First-principles data

Q: What does GGA-PBEsol give for TiNbNi2Zn2 (P-3m1) (at 10 GPa) (remark: without LO-TO splitting)?
A: The highest zone-center phonon frequency is 343 cm-1.

Task: estimate the LDA result for In2PdNi (P4/mmm) (+2.25% shear strain between [001] and [100]) (remark: without LO-TO splitting).
Answer: highest zone-center phonon frequency 203 cm-1

Task: estimate the MACE-MPA-0+D3(BJ) (machine-learned potential) result for Cd2SrO3 (Immm) (remark: without LO-TO splitting).
Answer: highest zone-center phonon frequency 509 cm-1

Q: What does PET-MAD-S 1.6 (machine-learned potential) give for NbLaBa2O6 (C2/m) (+1% uniaxial strain parallel to [100]) (remark: without LO-TO splitting)?
A: The highest zone-center phonon frequency is 744 cm-1.